diamond cubic silicon (Fd-3m, No. 227), aluminum–vacancy pair (VSi–AlSi), charge -2, spin 1/2, about C2h symmetry, nucleus: Si with 4 Si at 2.35 to 2.36 Å, 3.98 Å from the atom with the most spin, mean of 4 alike; DD-PBE0 on HSE06 geometries (remark: the isotropic part lacks core polarization); isotropic hyperfine constant a(²⁹Si): -6.33 MHz; axial component b of the ²⁹Si hyperfine tensor (A∥ = a + 2b): -2.35 MHz